Computed values

C13H13N3O4 [Pc, No. 7] by r²SCAN+rVV10 -> mean electron mass 14.00 electron masses
Rb3Ce3PaTe8 [R-3m, No. 166] by r²SCAN+rVV10 -> nearest neighbours (Pa–Te) 3.12 Å, nearest neighbours (Ce–Te) 3.20 Å, nearest neighbours (Rb–Te) 3.64 Å
K2NHS2O6 [C2/c, No. 15] by DFT (r2SCAN) -> field gradient Vzz (S) 4.87 ×10²¹ V/m², field gradient's asymmetry (S) 0.18, quadrupole coupling size (S) 8.18 MHz, highest NQR line (S) 4.11 MHz
CeVF6 [C2/m, No. 12] by r²SCAN+U shifted to the HSE06 gap -> onset of direct absorption at 1 per μm 4.04 eV, calculated onset above band gap 1.09 eV, onset of direct absorption at 10 per μm 6.78 eV, direct absorption at 589 nm 0.00 per μm, efficiency of an ideal solar cell 0.5 μm thick by direct absorption 0.4 %
CsRb3Br4 [Pm-3m] by r²SCAN+rVV10 -> volume 42 Å³ per atom
Ba6Pt3Au [P21/m, No. 11] by DFT (r2SCAN) -> nearest neighbours (Ba–Pt) 3.09 Å, nearest neighbours (Ba–Au) 3.41 Å
Hf2Pd3In [Cmmm] by DFT (r2SCAN) -> interband ε2 (3 eV) 9.5, interband ε2 (5 eV) 13
Sn4PoSe3 [Pm] by r²SCAN+rVV10 -> band centre from the valence band top (filled shells, Se 4p) -3.19 eV
Fe2MnSb [Fm-3m, No. 225] by hybrid DFT (HSE06) -> calculated band gap 0.0 eV
LiAmO2 [Pnma] by DFT (r2SCAN) -> electrons per atom (filled shells, Am 6d) 1.2, band centre from the Fermi level (filled shells, Am 6d) -4.73 eV, electrons per atom (filled shells, Am 5f) 6.3, band centre from the Fermi level (filled shells, Am 5f) -1.07 eV, electrons per atom (filled shells, O 2p) 4.9, band centre from the Fermi level (filled shells, O 2p) -4.25 eV
V2FeRh5 [Pbam] by DFT (r2SCAN) -> largest spin moment within a sphere 2.95 μB, best other order less best altermagnet -5.9 meV per magnetic atom
NaScP2O7 [P21/c, No. 14] by DFT (r2SCAN) -> quadrupole coupling size (Sc) 5.45 MHz, highest NQR line (Sc) 1.15 MHz
SrCd3(CO3)4 [R32, No. 155] by DFT (r2SCAN) -> electron mass (in the ab plane) 0.53 m_e, electron mass (along c) 1.6 m_e
Cs2RbPaO4 [P2/m, No. 10] by DFT (r2SCAN) -> volume 22 Å³ per atom
CsRb2InI4 [P2/m, No. 10] by r²SCAN+rVV10 -> energy above hull 43 meV/atom, cohesive energy 2.76 eV/atom, density 3.94 g/cm³, formation energy with spin-orbit coupling -1.378 eV/atom
Sc6SiAs2S3 [C2/m, No. 12] by DFT (r2SCAN) -> absorption of a small sphere in water (400 to 700 nm) 16 μm²/μm³, absorption of a small sphere in water (700 to 1350 nm) 12 μm²/μm³
BaGaAsO [P63mc, No. 186] by hybrid DFT (HSE06) -> calculated least direct gap 1.71 eV, calculated band gap with spin-orbit coupling 1.61 eV
Fe3CoAs4 [Pm, No. 6] by DFT (r2SCAN) -> largest spin moment within a sphere 2.24 μB
Tl3Mn2PdCl9 [P-3m1] by r²SCAN+U+rVV10 -> mean Bader basin volume (Tl) 30.5 Å³, mean Bader basin volume (Mn) 10.5 Å³, mean Bader basin volume (Pd) 15.1 Å³, mean Bader basin volume (Cl) 26.6 Å³
CsMnCl3·2H2O [Pcca, No. 54] by r²SCAN+U -> mean spins with what they induce (Mn) 5 μB
Sc11Rh4In9 [Cmmm, No. 65] by DFT (r2SCAN) -> electrons per atom (filled shells, Sc 3d) 1.8, band centre from the Fermi level (filled shells, Sc 3d) -1.82 eV, electrons per atom (filled shells, Rh 4d) 8.4, band centre from the Fermi level (filled shells, Rh 4d) -2.64 eV, electrons per atom (filled shells, In 5s) 1.2, band centre from the Fermi level (filled shells, In 5s) -5.94 eV
α-BaZn2As2 by DFT (r2SCAN) -> mean electron mass 0.34 electron masses
TiTaC2 [P4/mmm, No. 123] by DFT (r2SCAN) -> reflectance (450 nm) 37 %, reflectance (550 nm) 32 %, reflectance (633 nm) 32 %, reflectance (650 nm) 33 %
Mg2CrTi3S8 [R-3m, No. 166] by DFT (r2SCAN) -> states at the Fermi level 0.49 per eV per atom
Au3Zn2Al [Cmmm, No. 65] by DFT (r2SCAN) -> calculated band gap 0.0 eV
YCo2CP [Cmcm] by DFT (r2SCAN) -> shear modulus 101 GPa, Young's modulus 253 GPa, Poisson ratio 0.26, density 6.61 g/cm³, hydrostatic bulk modulus 173 GPa, universal anisotropy index 0.19
VSb2 [I4/mcm, No. 140] by DFT (r2SCAN) -> interband ε2 (0.5 eV) 43, interband ε2 (0.75 eV) 42, interband ε2 (1 eV) 40, interband ε2 (1.25 eV) 27, interband ε2 (1.5 eV) 20, interband ε2 (2 eV) 27
Mg3ZnGa12 [P4/mmm, No. 123] by DFT (r2SCAN) (remark: metallic, and in good metals electrons carry most of the heat) -> bulk over shear modulus 9.29, longitudinal sound speed 3.44 km/s, transverse sound speed 1.06 km/s, mean sound speed 1.20 km/s, Debye temperature 138 K, minimum lattice thermal conductivity 0.46 W/(m K)
CaZn2(AsO4)2 [P-1] by DFT (r2SCAN) -> hole mass (at 16° from [011]) 5.2 m_e, hole mass (at 15° from [101]) 10 m_e, hole mass (at 20° from [110]) 22 m_e
BaSrBiF2 [I4mm, No. 107] by r²SCAN+rVV10 -> states at Fermi level with spin-orbit coupling 0.16 per eV per atom
NpSn2S4 [Cmmm, No. 65] by r²SCAN+rVV10 -> mean Bader charge (Np) 2.01 e, mean Bader charge (Sn) 1.09 e, mean Bader charge (S) -1.05 e
CrNi9Zn2 [P4/mmm] by DFT (r2SCAN) -> bulk modulus 194 GPa